RPBE ΔSCF on r2SCAN+rVV10 geometries gives a Cl atom (bonded to Si) of intact adsorbed SiHCl3 on bare RuAl(110) (coverage 1.00 per nm²) (remark: not checked against measurements; at best metastable, as a reacted form is lower; the hole is probably overscreened in this small cell; a charge-transfer final state, so the main line may lie higher) a core-level Cl 2p3/2 binding-energy shift (relative to Cl bonded to Si in gaseous SiHCl3, after adding the adsorbate-free surface's work function) of -1.24 eV.
DFT (r2SCAN) gives the O vacancy next to H at an interstitial site in alpha-aluminium oxide in No. 167 (charge state -3) (remark: such values missed their lab check) an initial-state O 1s binding-energy shift from the perfect crystal (one atom 2.5 Å from the defect's centre, the lower in value of 2 sorts there) of -1.84 eV, an initial-state O 1s binding-energy shift from the perfect crystal (one atom 2.5 Å from the defect's centre, the higher in value of 2 sorts there) of -1.10 eV, an initial-state O 1s binding-energy shift from the perfect crystal (one atom 2.6 Å from the defect's centre, the lower in value of 2 sorts there) of -1.39 eV, an initial-state O 1s binding-energy shift from the perfect crystal (one atom 2.6 Å from the defect's centre, the higher in value of 2 sorts there) of -1.02 eV, an initial-state O 1s binding-energy shift from the perfect crystal (one atom 2.7 Å from the defect's centre, the lower in value of 2 sorts there) of -1.16 eV and an initial-state O 1s binding-energy shift from the perfect crystal (mean over 2 atoms 2.7 Å from the defect's centre, the higher in value of 2 sorts there) of -1.00 eV.
RPBE//rev-vdW-DF2 predicts that HCO adsorbed on Rh(111) with a precoverage of 6.0 CO nm⁻² (cell cross-section 1.01 nm^2) (remark: the same calculation in rev-vdW-DF2 missed its lab check on clean surfaces) has a formation energy (against CH4(g), H2O(g) and H2(g)) of 2.01 eV.
r2SCAN-D4//ωB97X-D3(BJ) gives dissociative ionization of gaseous Ru(NH2)3 by electron impact to give Ru(NH2)2 + NH2⁺ + 2 e⁻ (remark: not checked against measurements; a ground state's spin is unsure) a thermochemical threshold energy at 0 K of 14.38 eV.
r2SCAN+rVV10 gives a (110)-oriented SrTiO3/CaZrO3 perovskite superlattice (1 and 1 cation planes in turn, stress-free, space group Ccc2, pseudocubic axes a ≤ b) (remark: not checked against measurements; omits the quantum motion that keeps real SrTiO3 non-polar) a mean polar displacement of Ti along a of 0.000 Å, a mean polar displacement of Ti along b of 0.000 Å and a mean polar displacement of Ti along c of 0.233 Å.
DFT (r2SCAN) predicts that S at the Cu(111)/bcc Ta(110) coincidence interface (energetically preferred site, coverage of one solute per 0.78 nm², surface cells matched 14:10, misorientation 10.2°, Ta in-plane strains 3.1% and -2.7%) (remark: an idealized interface, with no sites tried inside the Ta) has a shortest S-Ta distance from the solute of 2.28 Å, a shortest S-Cu distance from the solute of 2.40 Å, a Bader charge of the S solute of -1.48 e and a Voronoi volume of the S solute of 12.9 Å³.
LAK gives FeAl6 in Cmcm (r2SCAN structure, axes b < a < c) a product ρλ of resistivity and mean free path (constant mean free path, along a) of 63.3 ×10⁻¹⁶ Ω m², a product ρλ of resistivity and mean free path (constant mean free path, along b) of 16.4 ×10⁻¹⁶ Ω m², a product ρλ of resistivity and mean free path (constant mean free path, along c) of 18.5 ×10⁻¹⁶ Ω m² and a product ρλ of resistivity and mean free path (constant mean free path, from the conductivity's mean over directions) of 22.9 ×10⁻¹⁶ Ω m².
DD-RSH-CAM predicts that a Zr substitutional on Bi in monoclinic BiSbTe3 in No. 10 (alloy with an ordered atomic arrangement) (remark: a further charge may be stable; this method missed its lab check) has a highest stable charge of 1 e and a lowest stable charge of 0.00 e.